Within r2SCAN+rVV10, a free-standing 2D crystal of rhombohedral SrGe₂As₂ (space group R3̄m, no. 166) (3 monolayers) is found to have an IP of 4.11 eV.
The (112̄0) surface plane of trigonal InAlBP₃ (space group P3m1, no. 156) (7.4 Å thick) was studied in DFT (LDA), where its IP equals 5.43 eV.
Within mBEEF, the (112̄0) surface plane of hexagonal lanthanum scandium oxide (space group P6̄m2, no. 187) (8.9 Å thick) is found to have an IP of 5.13 eV.
The (100) surface plane of tetragonal ordered Ba₀.₅Sr₀.₅WO₄ (space group I4̄m2, no. 119) (7.8 Å thick) was studied in hybrid DFT (HSE06), where its IP equals 8.29 eV.
The (112̄0) surface plane of rhombohedral Cs₃K₂AuAs₂ (space group R3̄m, no. 166) (8.9 Å thick) was studied in hybrid DFT (HSE06), where its IP equals 2.40 eV.
The (100) surface plane of tetragonal LiBaBi (space group P4/nmm, no. 129) (10.0 Å thick) was studied in DFT-PBEsol, where its IP equals 3.06 eV.
The (010) surface plane of orthorhombic Y₃Sc₂InN₆ (space group Cmmm, no. 65) (21.3 Å thick) was studied in GAM, where its IP equals 3.39 eV.
Within DFT (LDA), the (110) surface of Sc4GeTe4 (space group C2/m) (11.3 Å film) is found to have an IP of 4.68 eV.
Within HSE12, the (100) surface plane of orthorhombic ordered Sc₀.₇₅In₀.₂₅N (space group Pmmn, no. 59) (8.0 Å thick) is found to have an IP of 4.11 eV.
The (100) surface of Zr2N2O (space group I4/mmm) (8.0 Å film) was studied in DFT (r2SCAN), where its IP equals 4.88 eV.
Within hybrid DFT (HSE06), a film with its surfaces parallel to the (010) planes of iron(II) diphosphate (approximately 12 Å thick, with Co on the outermost Fe sites) (remark: doubtful: this k-mesh is coarse for a metal) is found to have an IP of 5.56 eV.
A Cl-on-S substitution (next to 1 Cr and 2 In) in a sheet of InCrS₃ (1 out of 12) was studied in hybrid DFT (HSE06), where its IP equals 6.11 eV.
A free-standing 2D crystal of rhombohedral ditin trioxide (space group R3̄, no. 148) (2 monolayers) was studied in DFT (LDA), where its IP equals 5.45 eV.
A free-standing 2D crystal of tetragonal ordered BiOBr₀.₅I₀.₅ (space group P4mm, no. 99) (1L nanosheet) was studied in rVV10 (remark: doubtful), where its IP equals 6.54 eV.
Within DFT-PBEsol, the (101̄0) surface plane of hexagonal BaPdO₃ (space group P6₃mc, no. 186) (9.8 Å thick) is found to have an IP of 3.84 eV.
The (010) surface plane of monoclinic Ba₃MoO₆ (space group C2/m, no. 12) (6.0 Å thick) was studied in DFT-PBEsol, where its IP equals 4.36 eV.
The (001) surface plane of orthorhombic BaMgS₂ (space group Pmmn, no. 59) (9.4 Å thick) was studied in DFT-PBEsol, where its IP equals 4.44 eV.
The (110) surface plane of triclinic K₂MnHgCl₆ (space group P1̄, no. 2) (14.4 Å thick) was studied in hybrid DFT (HSE06) (remark: not the ground state), where its IP equals 7.61 eV.
Within SOGGA, a film with its surfaces parallel to the (010) planes of scandium orthoaluminate (with a thickness of about 8 Å, orientation given in the ordered crystal's own axes) is found to have an IP of 5.36 eV.
Within HSE12, the (100) surface plane of tetragonal BaGaAlTe₄ (space group P4/nbm, no. 125) (4.2 Å thick) is found to have an IP of 5.93 eV.
The (010) surface of MgHg4Te5 (space group R3m) (4.6 Å film) was studied in AM05, where its IP equals 5.23 eV.
Within DFT (r2SCAN), the (101) surface plane of tetragonal BaPbCl₄ (space group P4/mmm, no. 123) (8.2 Å thick) is found to have an IP of 7.14 eV.
Within HSE12, the (001) surface of Nb4GeSe8 (space group F-43m) (5.2 Å film) is found to have an IP of 5.29 eV.
The (100) surface plane of tetragonal Li₂RaGeSe₄ (space group I4̄2m, no. 121) (10.5 Å thick) was studied in MS0, where its IP equals 5.95 eV.